* dissociation of adsorbed Ir(CH2CHCH2) into Ir* and CH2CHCH2* on Ir(111): r²SCAN+rVV10//rev-vdW-DF2 (remark: this method puts whole depositions too far uphill) ΔE_rxn (species adsorbed separately) 0.54 eV
* Si(001)-(2×1)-Cl surface with SB steps (rebonded), reaction Si2H6(g) + Cl* → SiH3* + SiH3Cl(g) (exchange with a surface group; the two bonds swap partners) at a surface Si atom that is rebonded to a step, 4.73 nm² slab cell: rev-vdW-DF2//r²SCAN+rVV10 (remark: not checked against measurements; other bonds change too; the product isn't quite the equation's) net reaction energy including product desorption, from separated reactants to separated products -0.30 eV, E_rxn with the gaseous product still adsorbed, relative to the separated reactants 1.34 eV
* BH2OH* → BHOH* + H* on Mo(321): r²SCAN+rVV10//rev-vdW-DF2 (remark: not checked against measurements) ΔE_rxn (species adsorbed separately) -0.66 eV
* the reaction SiBr2CH3* → SiBrCH3* + Br* on Si-terminated C54-TiSi2(111): RPBE//rev-vdW-DF2 (remark: not checked against measurements) ΔE_rxn (species adsorbed separately) -0.12 eV
* reaction SiF2CH3(a) → SiFCH3(a) + F(a) on PtSi(011), Si termination, b < a < c axis convention: r²SCAN+rVV10//rev-vdW-DF2 (remark: not checked against measurements) ΔE_rxn (species adsorbed separately) -0.14 eV
* amorphous Al2O3 with 7.2 OH/nm², reaction [C4H4N]* + MoCl5 → Cl* + [C4H4N]MoCl4 at a full inhibitor layer of pyrrole (bound by pyrrole + OH* → C4H4N* + H2O; 2.7 per nm²), lateral cell area: 1.11 nm²: HSE06-D3(BJ)//r²SCAN+rVV10 (remark: not checked against measurements; its electronic state is in doubt; one patch of a glass that a learned potential made; the slab has a lower form) reaction energy before product desorption, relative to the separated reactants 0.17 eV
* La2O3(0001) (hexagonal, hydroxylated, 10.0 OH/nm²), reaction SiMe3(NMe2) → SiMe3* + NMe2* (with further changes of bonds; SiMe3(NMe2) = (dimethylamino)trimethylsilane), lateral cell area: 1.20 nm²: ωB97M-V//r²SCAN+rVV10 (remark: not checked against measurements; other bonds change too; the slab has a lower form; the surface has many forms, and lower ones may exist) reaction energy before product desorption, relative to the separated reactants -1.72 eV
* the reaction Rh(cyclo[CCHCHCHCH])* → Rh* + cyclo[CCHCHCHCH]* on Rh(211): RPBE//rev-vdW-DF2 (remark: this method puts whole depositions too far uphill) ΔE_rxn (species adsorbed separately) 0.33 eV
* reaction NH* + O* → OH* + N* on Si-terminated Mo5Si3(110): r²SCAN+rVV10//rev-vdW-DF2 (remark: not checked against measurements) ΔE_rxn (species adsorbed separately) 0.99 eV
* InGaZnO4 (amorphous), reaction Zn-O + H2O → Zn-OH + H-O of one molecule with one Zn-O bond, single site picked for low TS energy, d(Zn–O) = 1.97 Å, attacked Zn coordination 4 O, leaving O coordination 2 Zn + 2 In, angles to the bond at that O = 84°, 113°, 166°: r²SCAN+rVV10 (remark: this method missed its lab check on reaction energies; a learned potential made the glass; other bonds change too; the search is unsure in glasses with a metal; the attacked bond doesn't fully break) reaction energy relative to the gas-phase molecule and the pristine glass (negative = exothermic) -0.49 eV
* amorphous Si3N4 with 4.3 NH2 and 4.3 NH per nm², reaction N-H* + Hf(MeCp)2Me(OMe) → N-Hf(MeCp)2(OMe)* + CH4 (Hf(MeCp)2Me(OMe) = methoxo(methyl)bis(methylcyclopentadienyl)hafnium) at a full inhibitor layer of acetylacetone (enol) (bound by Hacac + NH2* → C5H7O2* + NH3; 3.4 per nm²), less one molecule per cell,, 1.16 nm² cell: HSE06-D3(BJ)//r²SCAN+rVV10 (remark: not checked against measurements; its edge-sharing tetrahedra may be unusually reactive; one patch of a glass that a learned potential made; the slab has a lower form) reaction energy before product desorption, relative to the separated reactants 0.40 eV
* surface reaction CH2NC(CH3)NC(ads) + O(ads) → CHNC(CH3)NC(ads) + OH(ads) on Ru(10-15): rev-vdW-DF2 (remark: not checked against measurements) ΔE_rxn (species adsorbed separately) 0.19 eV